the reaction Ru(C6H6)(chd)* → Ru(cyclo[CH2CHCHCHCHCH])(C6H6)* + H* on Ru(0001) precovered with 5.0 O per nm², 1.59 nm² cell, chd: 1,3-cyclohexadiene
functional: r2SCAN+rVV10//rev-vdW-DF2
remark: the same calculation in rev-vdW-DF2 missed its lab check on clean surfaces' barriers
activation energy from the adsorbed reactant: 1.48 eV
difference in gas-referenced transition-state energy between the covered and clean surfaces (covered − clean): 0.28 eV

decomposition of chemisorbed or physisorbed CHOH to surface-bound HCO and H on Co/Si-terminated CoSi(100)
functional: rev-vdW-DF2
remark: this method missed its lab check
activation energy from the adsorbed reactant: 0.45 eV

the reaction SiI3OCH(CH2N(CH3)2)(CH3)* → dmap* + SiI3* on Ni/Si-terminated NiSi(111), dmap: 1-dimethylamino-2-propoxide
functional: optB88-vdW//rev-vdW-DF2
remark: the same calculation in rev-vdW-DF2 missed its lab check; a lower path, on which other bonds change too, may exist; it probably has a faster way to split; only an estimate, as no saddle converged
activation energy from the adsorbed reactant: 1.13 eV
transition-state energy relative to the gas-phase reactant: -0.80 eV

Rh(cyclo[CCHCHCHCH])(C₂H₄)₂* dissociation to Rh(C₂H₄)₂* + cyclo[CCHCHCHCH]* over the Al/Rh-terminated (110) facet of RhAl
functional: RPBE//rev-vdW-DF2
activation energy from the adsorbed reactant: 0.19 eV

reaction IrF* → Ir* + F* on Ir(211) precovered with 5.5 F per nm², 1.09 nm² cell
functional: optB88-vdW//rev-vdW-DF2
remark: the same calculation in rev-vdW-DF2 missed its lab check on clean surfaces' barriers; the barrier may be too high, as the path starts above the reactants' lowest state
activation energy from the adsorbed reactant: 1.54 eV
difference in gas-referenced transition-state energy between the covered and clean surfaces (covered − clean): 1.51 eV

dissociation of adsorbed CH₂CN into adsorbed CHCN and H on Mo(110)
functional: r2SCAN+rVV10//rev-vdW-DF2
remark: the same calculation in rev-vdW-DF2 missed its lab check
activation energy from the adsorbed reactant: 0.67 eV

the reaction Ta(NH2)I3* → Ta(HI)(NH)I2* on N-terminated ε-TaN(10-11)
functional: optB88-vdW//rev-vdW-DF2
remark: the same calculation in rev-vdW-DF2 missed its lab check; the barrier may be far too high, as the path may not begin at the reactant's lowest pose; only an estimate, as no saddle converged
activation energy from the adsorbed reactant: 1.78 eV

the reaction (EtCp)* → cyclo[C(CHCH3)CHCHCHCH]* + H* on Al/Co-terminated CoAl(110)
functional: optB88-vdW//rev-vdW-DF2
remark: the same calculation in rev-vdW-DF2 missed its lab check
activation energy from the adsorbed reactant: 0.34 eV

SiHBr₃_ads → SiHBr₂_ads + Br_ads on silicon-terminated tetragonal WSi₂(112)
functional: rev-vdW-DF2
remark: this method missed its lab check
activation energy from the adsorbed reactant: 0.33 eV
transition-state energy relative to the gas-phase reactant: -0.17 eV

cyclo[CH(CH₂CH₃)CH₂CH₂CH₂CH₂]* → cyclo[C(CH₂CH₃)CH₂CH₂CH₂CH₂]* + H* on Rh(111)
functional: optB88-vdW//rev-vdW-DF2
remark: the same calculation in rev-vdW-DF2 missed its lab check
activation energy from the adsorbed reactant: 0.97 eV
transition-state energy relative to the gas-phase reactant: -0.03 eV

dissociation of adsorbed CH₃CH(CH)NC(CH₃)NCH(CH₃)CH₃ into adsorbed CH₃CH(CH)NC(CH₃)NCH(CH₂)CH₃ and H on Co(0001)
functional: r2SCAN+rVV10//rev-vdW-DF2
remark: the same calculation in rev-vdW-DF2 missed its lab check; its magnetic state may differ from rev-vdW-DF2's
activation energy from the adsorbed reactant: 0.92 eV

breakup of surface-bound P2 into 2 adsorbed P on TaSi₂(101̄2) terminated by Si
functional: r2SCAN+rVV10//rev-vdW-DF2
remark: the same calculation in rev-vdW-DF2 missed its lab check; the surface itself rearranges
activation energy from the adsorbed reactant: 0.73 eV

reaction CO* → C* + O* on Si-terminated CoSi2(111) precovered with 16.1 Si per nm², 1.12 nm² cell
functional: rev-vdW-DF2
remark: this method missed its lab check on clean surfaces' barriers
activation energy from the adsorbed reactant: 1.59 eV
transition-state energy relative to the gas-phase reactant: 1.39 eV
difference in gas-referenced transition-state energy between the covered and clean surfaces (covered − clean): 0.77 eV

CH₃CH₂CH_ads → CH₃CH₂C_ads + H_ads on silicon-terminated tetragonal MoSi₂(112)
functional: rev-vdW-DF2
remark: this method missed its lab check
activation energy from the adsorbed reactant: 0.71 eV

the reaction CHCC* → CCC* + H* on Al-terminated θ-CuAl2(001)
functional: optB88-vdW//rev-vdW-DF2
remark: the same calculation in rev-vdW-DF2 missed its lab check; the surface itself rearranges
activation energy from the adsorbed reactant: 2.05 eV

bond cleavage in CH₃NCH₂* yielding CH₂NCH₂* and H* on the Mo/N-terminated (001) facet of β-phase Mo₂N
functional: optB88-vdW//rev-vdW-DF2
remark: the same calculation in rev-vdW-DF2 missed its lab check
activation energy from the adsorbed reactant: 0.68 eV
transition-state energy relative to the gas-phase reactant: -1.76 eV

reaction WO(Cp)* → W(Cp)* + O* on W(110)
functional: RPBE//rev-vdW-DF2
remark: the barrier may be too low, as DFT didn't follow the whole path
activation energy from the adsorbed reactant: 0.79 eV

the reaction SiH2Cl2* → SiHCl2* + H* on Si-terminated C54-TiSi2(111) precovered with 3.7 N(CH3)2 per nm², 1.36 nm² cell
functional: optB88-vdW//rev-vdW-DF2
remark: the same calculation in rev-vdW-DF2 missed its lab check on clean surfaces' barriers; an adsorbed state may be short-lived; it may split as it lands; the layer rearranges into a higher form than its reference, and a lower one may exist
activation energy from the adsorbed reactant: 0.49 eV

SiCH₃* → CH₃* + Si* on the (111) face of NiSi₂ terminated by Si
functional: optB88-vdW//rev-vdW-DF2
remark: the same calculation in rev-vdW-DF2 missed its lab check
activation energy from the adsorbed reactant: 1.01 eV

Al–CH₃ bond cleavage in Al(Me-amd)(CH₃)* to give Al(Me-amd)* and CH₃* on the Al/Ni-terminated (110) surface of NiAl, Me-amd: N,N'-dimethylacetamidinate
functional: optB88-vdW//rev-vdW-DF2
remark: the same calculation in rev-vdW-DF2 missed its lab check
activation energy from the adsorbed reactant: 0.91 eV

amidinate ligand loss (Al(Me-amd)I* → AlI* + Me-amd*) on the Al/Ir termination of IrAl(110), Me-amd: N,N'-dimethylacetamidinate
functional: rev-vdW-DF2
remark: this method missed its lab check; DFT didn't follow the whole path
activation energy from the adsorbed reactant: 0.59 eV

decomposition of chemisorbed or physisorbed CH₃CH₂CH₂CH₂ to surface-bound CH₃CH₂CH₂CH and H on N/Ti-terminated TiN(100)
functional: r2SCAN+rVV10//rev-vdW-DF2
remark: the same calculation in rev-vdW-DF2 missed its lab check
activation energy from the adsorbed reactant: 2.17 eV

reaction Hacac* → acac* + H* on Si-terminated PtSi(011) (axes b < a < c), Hacac: acetylacetone (enol), acac: acetylacetonate
functional: rev-vdW-DF2
remark: this method missed its lab check
activation energy from the adsorbed reactant: 1.04 eV
transition-state energy relative to the gas-phase reactant: -0.93 eV

bond scission of adsorbed CHOH that gives CH* and OH* on the Al-terminated (110) surface of Al₃Ti
functional: rev-vdW-DF2
remark: this method missed its lab check
activation energy from the adsorbed reactant: 0.01 eV